DFT results

Calculations on LaLuAl2O6 [R3] (-0.5% biaxial strain in the (0001) plane) with DFT-PBE yield a volume of 10.7 Å³ per atom.